DFT results

tetragonal ordered GaP0.2Sb0.8 [P4/mmm] was studied in r2SCAN meta-GGA, where its ρ equals 6.618 g/cm³, its ⟨d_NN⟩ equals 2.941 Å, its unit-cell parameter a equals 3.628 Å, its c-axis lattice parameter equals 16.52 Å and its mean distance between the phosphorus site and the 10 closest atoms equals 2.898 Å. Within DFT (PBEsol), LiPbBr3 [Pm-3m] is found to have a ρ of 3.787 g/cm³, a ⟨d_NN⟩ of 3.161 Å, a unit-cell parameter a of 5.839 Å and a mean distance between the lithium site and the 12 closest atoms of 4.128 Å. Within DFT (PBE), rhombohedral ordered In0.4Ga0.6P [R3m] is found to have a ρ of 4.274 g/cm³, a ⟨d_NN⟩ of 2.419 Å, a unit-cell parameter a of 4.021 Å, a c-axis lattice parameter of 49.43 Å and a mean distance between the phosphorus site and the 4 closest atoms of 2.467 Å. tetragonal ordered CaZr0.5Ti0.5O3 [P4mm] was studied in DFT (PBEsol), where its ρ equals 4.015 g/cm³, its ⟨d_NN⟩ equals 1.992 Å, its unit-cell parameter a equals 5.494 Å, its c-axis lattice parameter equals 4.320 Å and its d_min(Ti–any atom) equals 1.760 Å. cubic NbWCo4 [F-43m] (uniaxially strained by +1.5% along [001]) was studied in DFT (PBEsol), where its ρ equals 11.86 g/cm³, its ⟨d_NN⟩ equals 2.447 Å, its shortest Co–neighbor distance in the first coordination shell equals 2.310 Å, its distance from cobalt to the furthest atom in its first coordination sphere equals 2.345 Å and its mean strain normal to the load axis equals -0.504 %. Within DFT (PBEsol), LuF3 [P-3m1] (at 12 GPa) is found to have a ρ of 8.067 g/cm³ and a ΔV/V_0 of -9.541 %. Experimentally, LuF3 (Pnma) at ambient pressure has a density of 8.3 g/cm³. tetragonal ordered SnZnSe1.5Te0.5 [P4/mmm] was studied in r2SCAN meta-GGA, where its ρ equals 6.277 g/cm³, its ⟨d_NN⟩ equals 2.867 Å, its unit-cell parameter a equals 5.734 Å, its c-axis lattice parameter equals 5.894 Å and its mean distance between the zinc site and the 6 closest atoms equals 2.894 Å. hexagonal ZnGeN2 [P-6m2] was studied in PBE+D3(BJ), where its ρ equals 5.318 g/cm³, its ⟨d_NN⟩ equals 1.879 Å, its unit-cell parameter a equals 3.254 Å, its c-axis lattice parameter equals 5.653 Å and its mean distance between the germanium site and the 3 closest atoms equals 1.879 Å. Within DFT (PBEsol), lacunar spinel Mo4GaSe8 (biaxial ε_∥ = +1.6%, (001) plane) is found to have a ρ of 6.836 g/cm³, a ⟨d_NN⟩ of 2.446 Å, a shortest Se–neighbor distance in the first coordination shell of 2.434 Å, a distance from selenium to the furthest atom in its first coordination sphere of 2.730 Å and an ε_⊥ (normal to the (001) plane) of -1.542 %. Mg3CTe [Pm-3m] (+0.8% biaxial strain in the (001) plane) was studied in DFT (PBEsol), where its ρ equals 3.935 g/cm³, its ⟨d_NN⟩ equals 2.418 Å, its shortest Te–neighbor distance in the first coordination shell equals 3.158 Å, its distance from tellurium to the furthest atom in its first coordination sphere equals 3.179 Å and its ε_⊥ (normal to the (001) plane) equals -0.498 %. rhombohedral Co3PdGeSi3 [R3] was studied in DFT (PBE), where its ρ equals 7.528 g/cm³, its ⟨d_NN⟩ equals 2.358 Å, its unit-cell parameter a equals 6.449 Å, its c-axis lattice parameter equals 8.087 Å and its mean distance between the palladium site and the 13 closest atoms equals 2.650 Å. orthorhombic InHgO [Cmme] was studied in DFT (PBE), where its ρ equals 7.754 g/cm³, its ⟨d_NN⟩ equals 2.261 Å, its unit-cell parameter a equals 6.392 Å, its b-axis lattice constant equals 6.828 Å, its c-axis lattice parameter equals 6.504 Å and its mean distance between the mercury site and the 2 closest atoms equals 2.099 Å. Within DFT (PBE), monoclinic PdIn2Cu3Sn2 [Pm] is found to have a ρ of 8.194 g/cm³, a ⟨d_NN⟩ of 2.705 Å, a unit-cell parameter a of 5.210 Å, a b-axis lattice constant of 4.319 Å, a c-axis lattice parameter of 7.070 Å and an angle between the a and c axes of the conventional cell of 103.3 degrees. cubic Sc2FeSe4 [Fd-3m] was studied in DFT (PBE), where its ρ equals 4.581 g/cm³, its ⟨d_NN⟩ equals 2.529 Å, its unit-cell parameter a equals 11.02 Å and its mean distance between the iron site and the 4 closest atoms equals 2.454 Å. Within DFT-LDA, monoclinic Cu4AuAgSn4 [Pm] is found to have a ρ of 9.751 g/cm³, a ⟨d_NN⟩ of 2.594 Å, a unit-cell parameter a of 5.303 Å, a b-axis lattice constant of 4.426 Å, a c-axis lattice parameter of 7.502 Å and an angle between the a and c axes of the conventional cell of 90.81 degrees. Within PBE+D3(BJ), Al3In3N4P2 [Amm2] is found to have a ρ of 4.661 g/cm³, a ⟨d_NN⟩ of 2.105 Å, a unit-cell parameter a of 4.402 Å, a b-axis lattice constant of 3.555 Å, a c-axis lattice parameter of 24.73 Å and an average distance from the In site to the atoms in its nearest-neighbour shell of 2.239 Å. Within DFT (PBE), Lu2PN [P4/mmm] is found to have a ρ of 9.352 g/cm³, a ⟨d_NN⟩ of 2.592 Å, a unit-cell parameter a of 3.666 Å, a c-axis lattice parameter of 5.217 Å and a mean distance between the lutetium site and the 6 closest atoms of 2.598 Å. Within DFT (PBE), rhombohedral TiGe2N4 [R3m] is found to have a ρ of 5.557 g/cm³, a ⟨d_NN⟩ of 1.952 Å, a unit-cell parameter a of 5.942 Å, a c-axis lattice parameter of 14.61 Å and an average distance from the Ti site to the atoms in its nearest-neighbour shell of 2.011 Å. trigonal PbSnBi2 [P3m1] was studied in DFT (PBE), where its ρ equals 7.998 g/cm³, its ⟨d_NN⟩ equals 3.157 Å, its unit-cell parameter a equals 5.055 Å, its c-axis lattice parameter equals 6.980 Å and its mean distance between the tin site and the 3 closest atoms equals 3.156 Å. trigonal Hg3Te2S [P-3m1] was studied in r2SCAN meta-GGA, where its ρ equals 9.508 g/cm³, its ⟨d_NN⟩ equals 2.924 Å, its unit-cell parameter a equals 4.171 Å, its c-axis lattice parameter equals 10.31 Å and its mean distance between the mercury site and the 6 closest atoms equals 2.961 Å. Within DFT (PBE), Ga4P2AsSb [Amm2] is found to have a ρ of 4.702 g/cm³, a ⟨d_NN⟩ of 2.449 Å, a unit-cell parameter a of 4.057 Å, a b-axis lattice constant of 8.126 Å, a c-axis lattice parameter of 11.52 Å and a mean distance between the gallium site and the 4 closest atoms of 2.491 Å. orthorhombic SnO [Pmn2_1] was studied in rev-vdW-DF2, where its ρ equals 5.874 g/cm³, its ⟨d_NN⟩ equals 2.149 Å, its unit-cell parameter a equals 3.365 Å, its b-axis lattice constant equals 5.863 Å, its c-axis lattice parameter equals 3.860 Å and its d_min(Sn–any atom) equals 2.149 Å. In the lab, SnO (tP4, P4/nmm) shows a density of 6.45 g/cm³. cubic ordered KTa0.5Nb0.5O3 [Fm-3m] was studied in r2SCAN meta-GGA, where its ρ equals 5.828 g/cm³ and its unit-cell parameter a equals 7.993 Å. tetragonal TiGe2 [I4/mmm] was studied in DFT (PBE), where its ρ equals 6.508 g/cm³, its ⟨d_NN⟩ equals 2.768 Å, its unit-cell parameter a equals 3.373 Å, its c-axis lattice parameter equals 8.664 Å and its d_min(Ti–any atom) equals 2.768 Å. In the lab, TiGe2 (TiSi2 type, Fddd) shows a density of 6.69 g/cm³ (X-ray). Within DFT (PBEsol), hexagonal NbZrN2 [P-6m2] is found to have a ρ of 7.969 g/cm³, a ⟨d_NN⟩ of 2.215 Å, a unit-cell parameter a of 3.042 Å, a c-axis lattice parameter of 5.517 Å and a mean distance between the niobium site and the 6 closest atoms of 2.196 Å. trigonal CuCd2Zn5O8 [P3m1] was studied in DFT (PBEsol), where its ρ equals 6.097 g/cm³, its ⟨d_NN⟩ equals 1.999 Å, its unit-cell parameter a equals 3.284 Å, its c-axis lattice parameter equals 21.68 Å and its mean distance between the copper site and the 4 closest atoms equals 1.969 Å. tetragonal TlGaSeTe [P4_2/mcm] was studied in DFT (PBEsol), where its ρ equals 7.261 g/cm³, its ⟨d_NN⟩ equals 2.731 Å, its unit-cell parameter a equals 8.191 Å and its c-axis lattice parameter equals 6.554 Å. cubic Ba2OsAlS6 [Fm-3m] was studied in r2SCAN meta-GGA, where its ρ equals 5.269 g/cm³, its ⟨d_NN⟩ equals 2.573 Å, its unit-cell parameter a equals 9.519 Å and its mean distance between the sulfur site and the 2 closest atoms equals 2.380 Å. CdSiO3 [C2/m] (at 6 GPa) was studied in DFT (PBE), where its ρ equals 5.936 g/cm³, its ⟨d_NN⟩ equals 1.802 Å and its mean distance between the cadmium site and the 3 closest atoms equals 2.177 Å. As measured, CdSiO3 (P21/c) at ambient pressure has a density of 4.928 g/cm³. monoclinic P2SiWO8 [Pm] was studied in rev-vdW-DF2, where its ρ equals 4.453 g/cm³, its ⟨d_NN⟩ equals 1.661 Å, its unit-cell parameter a equals 4.740 Å, its b-axis lattice constant equals 6.609 Å, its c-axis lattice parameter equals 4.893 Å and its angle between the a and c axes of the conventional cell equals 102.1 degrees. trigonal HfNb2N3 [P-3m1] was studied in DFT (PBEsol), where its ρ equals 10.45 g/cm³, its ⟨d_NN⟩ equals 2.205 Å, its unit-cell parameter a equals 3.111 Å, its c-axis lattice parameter equals 7.702 Å and its mean distance between the hafnium site and the 6 closest atoms equals 2.207 Å. Within rev-vdW-DF2, tetragonal Pb2OTe [P-4m2] is found to have a ρ of 8.801 g/cm³, a ⟨d_NN⟩ of 2.933 Å, a unit-cell parameter a of 5.050 Å, a c-axis lattice parameter of 4.129 Å and a mean distance between the tellurium site and the 4 closest atoms of 2.933 Å.